Computed values

Formula, Space group, Functional, Mean energy of a set of vacancies [eV]
Ta5Ru, "C2/m, no. 12", r2SCAN, 2.89
Co8Ir, I4/mmm, r2SCAN, 1.61
CaCuGe2, Cmcm, r2SCAN, 1.02
MnFeAl, "P63/mmc, no. 194", r2SCAN, 1.36
Fe3Ni13, "P4/mmm, no. 123", r2SCAN, 1.37
CoNi, "Pmma, no. 51", r2SCAN, 1.77
Tc2Ge, I4/mmm, r2SCAN, 1.07
Zr2TiN, "Immm, no. 71", r2SCAN, 2.85